| formula | space group | system | functional | remark | result |
|---|---|---|---|---|---|
| Mg₂Zr₂Zn | I4/mmm, No. 139 | (001) slab, 10.3 Å film | DFT-r2SCAN | - | density of states within about 0.2 eV of the Fermi level 0.673 states/eV per atom |
| ScNi3PtAu | R3m | - | DFT-r2SCAN | doubtful: the cell and its end members may not have kept one structure | energy of mixing from ScNi4Au and ScPt4Au in the F-43m structure -47.23 meV/atom |